DFT results

| compound | space group | system | method | remark | result |
|---|---|---|---|---|---|
| isolated system of one neutral beryllium atom and one neutral aluminum atom | - | lowest-lying state found, measured from the free-atom dissociation limit | scalar-relativistic LDA | not checked against measurements | potential energy of interaction with the atoms 0.25 Å apart 854.4 eV; potential energy of interaction with the atoms 0.3 Å apart 609.2 eV; potential energy of interaction with the atoms 0.35 Å apart 443.3 eV; potential energy of interaction with the atoms 0.4 Å apart 325.9 eV; potential energy of interaction with the atoms 0.45 Å apart 241.8 eV; potential energy of interaction with the atoms 0.5 Å apart 181.3 eV |
| hydroxylated monoclinic ZrO2 (-111) facet with 4.5 μ-OH groups per nm² | - | I atom (no bond to the surface; accepting 3 H bonds from O) of reacted SiH2I2 (split into SiH2 (on O and Zr), I (on Zr) and I (with no bond to the surface)), surface coverage 0.75 nm⁻² | PBEsol ΔSCF on r2SCAN+rVV10 geometries | not checked against measurements; other products may be lower | I 3d5/2 binding energy minus that of I bonded to Si in gaseous SiH2I2 -3.74 eV |
| the gas-phase reaction NbO(OH)3 → NbO(OH)2 + OH | - | - | a collision-limit estimate on r2SCAN-D4//PBE0-D3(BJ) | not checked against measurements | upper-limit estimate of log10(k_∞ / s⁻¹) at T = 200 °C -36.0; upper-limit estimate of log10(k_∞ / s⁻¹) at T = 300 °C -26.5; upper-limit estimate of log10(k_∞ / s⁻¹) at T = 400 °C -19.9 |
| chlorine incorporated in place of oxygen in an amorphous InGaZnO4 network quenched at 270 kelvin per picosecond | - | in place of an O atom that was bonded to two Zn (1.87, 1.98 Å) and two In (2.08, 2.22 Å) | hybrid DFT (HSE06) | a learned potential made the glass; not checked against measurements; one site in one model; includes a lasting rearrangement of the glass | energy change on filling the oxygen vacancy from ½Cl2 (charge 0 before and +1 after, Fermi level at the conduction band edge, negative if favourable) -2.03 eV; energy change on filling the oxygen vacancy from ½Cl2 (charge +2 before and +1 after, Fermi level at the conduction band edge, negative if favourable) -2.74 eV |
| clean Si-terminated PtSi(100) surface (MnP-type structure) | - | cleaved so that the top layer lies 0.81 Å above the next layer, (Si), 1×1 cell | r2SCAN + Boltzmann transport | this method missed its lab check on pure metals | surface diffuseness 1 − p (0 = fully specular) 0.236; resistivity increase due to surface scattering times film thickness, per surface, for thick films, averaged over the direction of current flow 7.31 μΩ cm nm; Δρ·d per surface, thick-film limit, I ∥ [010] 11.35 μΩ cm nm; Δρ·d per surface, thick-film limit, I ∥ [001] 3.17 μΩ cm nm; surface diffuseness 1 − p of the unrelaxed structure (0 = fully specular) 0.269; thickness-normalised excess resistivity Δρ·d for one surface of a thick film, 100% diffuse scattering 31.04 μΩ cm nm |
| gas-phase reaction of PtCl2(CO)2 with SiH4 giving the oxidative-addition product PtH(SiH3)Cl2(CO)2 | - | - | ωB97X-D3(BJ) | - | Si···H distance for the cleaved bond in the product 2.73 Å; residual Si···H Mayer bond order in the product after cleavage of that bond 0.06; r_Pt–Si (new bond, product geometry) 2.36 Å; Mayer bond order of the product's new platinum–silicon bond 0.77; r_Pt–H (new bond, product geometry) 1.56 Å; Mayer bond order of the product's new platinum–hydrogen bond 0.78 |
| pseudomorphic Au/Os(0001) | - | 2 atomic layers | r2SCAN+rVV10 | - | work function Φ 5.39 eV; shortest distance between the first layer and substrate Os atoms 2.90 Å; q_Bader per atom (first layer) -0.07 e; top-layer spin magnetic moment per atom (Hirshfeld, absolute value) 0.00 μB; d-band center of the topmost atomic layer (E_F = 0) -3.85 eV |
| gas-phase reaction SnI3 → SnI2 + I | - | - | PBE0-D3(BJ) | - | reactant Sn-I distance to the leaving group 2.709 Å; total Wiberg-Mayer bond index to the leaving ligand 0.98; relaxed bond stiffness (inverse compliance) of the bond being cleaved 131 N/m; Bader charge of the leaving ligand in the reactant -0.35 e; unrelaxed electronic dissociation energy 144 kJ mol⁻¹ |
| aqueous conversion of [FeF3(OH)(H2O)2]⁻ (distorted octahedral, sextet) to [FeF3(OH)(H2O)]⁻ (trigonal bipyramidal, sextet) | - | water in the balanced reaction taken as liquid | r2SCAN-D4/SMD//B3LYP-D4 with no outer waters | not checked against measurements | standard free energy change ΔG° at 25 °C -7.4 kJ mol⁻¹ |
| clean (110)-oriented InP surface | - | F atom (bonded to P of the surface) of reacted F2 (split into F (on P) and F (on In)), surface coverage 0.68 nm⁻² | r2SCAN on r2SCAN+rVV10 geometries | other products may be lower | ground-state q_Bader(F) -0.81 e; Bader charge on F in the core-hole state, including the charge of the hole -0.05 e; number of electrons gained by the adsorbate on core-hole formation from Bader analysis, which overestimates the charge transfer 0.22 |
| a-In–Ga–Zn–O with cation ratio In:Ga:Zn = 1:1:4 | - | Zn atom (bonded to 4 O; 3.31 Å from the defect) at interstitial H (charge +1; as a hydroxyl; nearest metals Zn at 2.5 Å, Zn at 2.5 Å, Zn at 2.6 Å, Zn at 2.7 Å and Ga at 3.2 Å) | HSE06 on r2SCAN geometries | such values missed their lab check; a learned potential made the glass | ⁶⁷Zn NQCC (C_Q) 24.0 MHz |
| Si(100)-(2×1), with one H on each dimer atom, then modified (H replaced by Cl: 6.8 per nm²) | - | recoil ejection of Cl from the surface, kick along the outward normal to the Cl atom, which has 1 Cl-Si bond to the surface and is outermost, 1.18 nm² cell at 0 K | HSE06 on r2SCAN geometries | the same calculation in r2SCAN missed its lab check on differences between elements' cohesive energies | rigid dissociation energy for loss of neutral Cl (no atoms relaxed) 4.06 eV |
| gas-phase ion-pair formation e⁻ + B(CH2Ph)Cl2 → BCl2⁻ + CH2Ph⁺ + e⁻ | - | - | PBE0-D3(BJ)//ωB97X-D3(BJ) | not checked against measurements | thermochemical reaction threshold ΔE(0 K) 9.91 eV |
| Os | P6_3/mmc, No. 194 | freestanding (11-20) thin film (t = 0.41 nm), d = 3 ML, current parallel to [0001], T = 300 K | PBEsol on rescaled r2SCAN geometries | not checked against measurements; functionals differ widely on its moments | ballistic electrical conductance per unit width with a rigid -0.2 eV shift of the Fermi level 6.94 G₀/nm; ballistic electrical conductance per unit width with a rigid -0.1 eV shift of the Fermi level 7.16 G₀/nm; ballistic electrical conductance per unit width with a rigid +0.1 eV shift of the Fermi level 8.08 G₀/nm; ballistic electrical conductance per unit width with a rigid +0.2 eV shift of the Fermi level 8.29 G₀/nm |
| m-phase Hf0.5Zr0.5O2 (P21/c) with a germanium content of 6.25% of all cations | - | +1% biaxial strain relative to the polar phase's (111) plane, lowest-energy orientation for this phase, one Hf15Zr15Ge2O64 SQS cell | DFT (PBEsol) | not checked against measurements; the monoclinic phase is strongly distorted | calculated band gap E_g (counting any defect levels) 3.81 eV |
| pristine rutile SnO2(110) after adsorption of 7.0 HCl/nm² | - | removal of one surface atom as H2O(g), cell area 1.29 nm² | rev-vdW-DF2//r2SCAN+rVV10 | not checked against measurements; a rebuilt layer, which a real surface needn't reach; an upper bound; sensitive to the slab's thickness | removal energy of the most easily removed site found, with surface species providing any ligands 0.64 eV |
| the gas-phase dissociative ionization e⁻ + GeCl2(OtBu) → GeCl2⁺ + OtBu + 2 e⁻ | - | - | ωB97M-V//ωB97X-D3(BJ) | not checked against measurements | thermochemical reaction threshold ΔE(0 K) 11.83 eV |
| bare Ru(0001) | - | reaction Ta(NtBu)(NMe2)3 → C10H26N4Ta* + H* (by C-H scission; Ta(NtBu)(NMe2)3 = (tert-butylimido)tris(dimethylamido)tantalum) at a full inhibitor layer of (dimethylamino)trimethylsilane (bound by SiMe3(NMe2) → SiC5H14N* + ½ H2; 1.9 per nm²), 1.57 nm² cell | optB88-vdW//r2SCAN+rVV10 | not checked against measurements; the inhibitors move aside, over an unknown barrier | ΔE, separated reactants → adsorbed products 0.00 eV |
| gaseous tetrakis(trifluorophosphine)platinum (Pt(PF3)4) | - | Pt atom (bonded to 4 P), gas phase, single molecule | r2SCAN ΔSCF on r2SCAN+rVV10 geometries | its lab check passed, but lacked some of these elements; less sure for a transition metal in a compound | core-level Pt 4f7/2 binding-energy shift (relative to Pt bonded to 8 C in gaseous Pt(MeCp)Me3) 1.66 eV; initial-state part of the Pt 4f7/2 shift (relative to Pt bonded to 8 C in gaseous Pt(MeCp)Me3) 1.85 eV; final-state (screening) part of the Pt 4f7/2 shift (relative to Pt bonded to 8 C in gaseous Pt(MeCp)Me3) -0.19 eV |
| Ir3Ge7-type Mo3Sb7 | - | r2SCAN-optimized geometry | LAK + Boltzmann transport with a constant mean free path | the same calculation in r2SCAN missed its lab check | ordinary Hall effect (OHE) coefficient at 295 K (weak field, negative for electrons) 1.37 ×10⁻¹⁰ m³/C |
| TiSi2 | Fddd | free-standing 1.7 nm thick (001) film, with a the shortest axis and c the longest, 8 atomic layers, with 5.1 O atoms/nm² adsorbed in an ordered layer on the top face | DFT (r2SCAN) | - | relaxed interlayer spacing d_1,2 (layers numbered from the top) 2.125 Å; relaxed interlayer spacing d_2,3 (layers numbered from the top) 2.143 Å; relaxed interlayer spacing d_3,4 (layers numbered from the top) 2.126 Å |
| adsorbed CO2 on NiAl(110) (mixed Al/Ni termination, CO precoverage 8.5 nm⁻²) | - | A = 0.94 nm² | r2SCAN+rVV10//rev-vdW-DF2 | the same calculation in rev-vdW-DF2 missed its lab check on clean surfaces; it binds differently on the clean surface | ΔΔE_ads vs. clean surface (positive = weaker binding) 0.65 eV |
| α-cristobalite SiO2(101) with 4.9 single silanols per nm² | - | O atom (in Cl3HHfInO2; bonded to H and In; accepting an H bond from O) of the adsorbed product of the step In-O-H* + HfCl4 → In-O-HfCl3* + HCl (earlier: InMe3 binds at O-H and loses Me as CH4, then H2O replaces the grafted group's Me with OH, releasing CH4 (twice)), coverage 0.61 per nm² | PBEsol ΔSCF on r2SCAN+rVV10 geometries | its lab check passed, but had no case like this; the product may have lower forms | O 1s core-electron binding energy (CEBE) from the adsorbate-free substrate's vacuum level on a scale anchored to one measured line 537.79 eV; O 1s binding energy shift relative to the substrate peak -0.15 eV |
| SiO2 on (11-20) 4H-SiC | - | C atom (bonded to 3 Si at 1.79 to 1.81 Å; 0.0 Å from the defect's centre; 0.8 Å into the 4H-SiC from the interface) at a C dangling bond (backed by three Si) (charge -1; 0.8 Å into the 4H-SiC from the interface) in a stack | r2SCAN ΔSCF on HSE06 geometries | atoms' shifts narrowly missed their lab check; one small model of the interface | C 1s core-level shift (CLS) referenced to the same atom in the defect-free cell -2.36 eV |
| gas-phase reaction WCl5(NHtBu) → WCl5 + NHtBu | - | - | r2SCAN-D4//PBE0-D3(BJ) | not checked against measurements; spin-orbit coupling is treated only roughly | ΔH_diss(298 K) of the bond 212.6 kJ mol⁻¹ |
| Rh | Fm-3m, No. 225 | tensile loading in the [100] direction, uniaxial stress state | DFT (r2SCAN) | run without spin, though a magnetic state lies lower at the highest stress | dilatation at 1% applied strain in tension 0.4 %; dilatation at 2.5% applied strain in tension 1.0 %; dilatation at 5% applied strain in tension 2.2 %; dilatation at 7.5% applied strain in tension 3.4 %; dilatation at 10% applied strain in tension 4.6 % |
| (11-21) twin boundary in WC-type WC | - | - | r2SCAN + Landauer transport | this method missed its lab check on pure metals' clean boundaries | areal resistance 4.76 fΩ m²; average electron reflection coefficient 56.6 %; Landauer conductance per unit cross-sectional area 0.1190 ×10¹⁵ S/m² |
| wurtzite GaN with Sc on 25% of the cation sites | - | stress-free, one quasi-random Ga36Sc12N48 cell, lowest unconstrained path found for polarization reversal in 48 formula units | DFT (r2SCAN) | not checked against measurements | ferroelectric switching barrier 90.7 meV per formula unit |
| reaction IrCl(CO)3(g) → Ir(s) + 1/2 Cl2(g) + 3 CO(g) | - | - | RPBE//rev-vdW-DF2 | this method missed its lab check, putting depositions too far uphill | electronic contribution to the reaction energy 2.94 eV; Gibbs reaction energy at 200 °C, all gases at 1 bar each 1.19 eV; Gibbs reaction energy at 300 °C, all gases at 1 bar each 0.85 eV; Gibbs reaction energy at 400 °C, all gases at 1 bar each 0.53 eV |
| the aqueous oxidation of the Si-P bond of SiH2(OH)-PH2 (a cluster model of phosphorus-doped silicon) by HO2⁻ | - | 3 further explicit waters, etchant at 1 mol/L, multistep oxidation | ωB97M-V/C-PCM//B3LYP-D4 | this method missed its lab check | Gibbs energy change ΔG for forming the prereaction complex from the separated reactants at 25 °C -19.0 kJ mol⁻¹; ΔG of TS1 for Si-O bond formation at 25 °C with respect to the separate reactants 15.2 kJ mol⁻¹; ΔG(INT) vs. separated reactants (adduct, 25 °C) -15.0 kJ mol⁻¹; Gibbs free energy change from the free reactants to the second transition state (P–O bond forms as the Si–P and O–O bonds break and hydrogen is transferred) at 25 °C 25.7 kJ mol⁻¹; Gibbs free energy change from the separated reactants to the product complex at 25 °C -426.8 kJ mol⁻¹ |
| Ge-Ge bond cleavage by NH3 in the germanium cluster model GeH2(GeH3)-GeH3 in water | - | extra explicit H2O: 3, etchant: 1 mol/L, pathway: direct, no adduct | ωB97M-V/C-PCM//B3LYP-D4 | this method missed its lab check; no saddle was found, so a constrained structure stands in for it | Gibbs free energy of TS2 (Ge–O bond formation) relative to the separated reactants at 25 °C 163.5 kJ mol⁻¹ |
| SiC | P63mc | Ni on Si's site at the Si core of the basal 30° Shockley partial, 4H polytype, Burgers vector 1/3⟨1-100⟩, line along ⟨11-20⟩, glide plane (0001), core structure: glide set, with its core atoms paired along the line, one defect per 12.3 Å of line | DFT (r2SCAN) | this method missed its lab check in Si | defect–dislocation binding energy at E_F = E_V + 0.44 eV, positive for attraction 2.22 eV; defect–dislocation binding energy at E_F = E_V + 2.44 eV, positive for attraction 1.23 eV |